Calculated properties

| Formula | Space group | Case | Functional | Remark | Surface energy referenced to the bulk and molecular H2 [J/m2] |
|---|---|---|---|---|---|
| SnGe2C3 | Imm2, orthorhombic | (010) face, hydrogen-terminated film, 20.0 Å thick | MACE-MPA-0 (machine-learned potential) | - | -0.645 |
| Sn2GeSi | R3m, rhombohedral | (11-20) face, hydrogen-terminated film, 4.3 Å thick | PET-OMat-S (machine-learned potential) | - | 0.264 |
| 2H-SiC | - | (10-10) face, hydrogen-terminated film, 13.3 Å thick | DFT (PBEsol) | - | 0.017 |
| Si | Ia-3 | (110) surface, 14.1 Å film, hydrogen-capped | DFT (PBE) | - | 0.099 |
| SnSiGe2 | Fmm2 | (010) surface, 9.9 Å film, hydrogen-capped | PET-MAD-S 1.6 (machine-learned potential) | - | 0.532 |
| SnSi7 | Cmm2 | (010) surface, 14.3 Å film, hydrogen-capped | DFT (PBEsol) | - | 0.382 |
| SnGe4 | C2/m, monoclinic | (100) face, hydrogen-terminated film, 6.1 Å thick | r2SCAN meta-GGA | doubtful: it includes the strain energy of another functional's geometry | 0.365 |
| SiSn | Cm, monoclinic | (010) face, hydrogen-terminated film, 4.2 Å thick | AM05 | doubtful: it includes the strain energy of another functional's geometry | 0.175 |
| zinc-blende SiGe | - | (110) face, hydrogen-terminated film, 4.0 Å thick | PET-OMat-S (machine-learned potential) | - | 0.150 |
| diamond cubic Sn | - | (001) face, hydrogen-terminated film, 11.6 Å thick | r2SCAN+SOC | doubtful: it includes the strain energy of another functional's geometry | 0.676 |
| GeSi3 | Fmm2 | (100) surface, 5.8 Å film, hydrogen-capped | PET-OMAD-S (machine-learned potential) | - | 0.203 |
| SiGe5 | I-4m2, tetragonal | (100) face, hydrogen-terminated film, 8.0 Å thick | MACE-MPA-0 (machine-learned potential) | - | 0.280 |
| 4H-Ge | P63/mmc, hexagonal | (0001) face, hydrogen-terminated film, 20.0 Å thick | rSCAN | doubtful: it includes the strain energy of another functional's geometry | 0.265 |
| Si3GeSn2 | I-4m2 | (100) surface, 8.3 Å film, hydrogen-capped | PET-MAD-S 1.6 (machine-learned potential) | - | 0.337 |
| SnGe | R-3m, rhombohedral | (0001) face, hydrogen-terminated film, 21.5 Å thick | MACE-MPA-0 (machine-learned potential) | - | 0.306 |
| SnSi5 | Imm2 | (010) surface, 11.9 Å film, hydrogen-capped | PET-OMat-S (machine-learned potential) | - | 0.090 |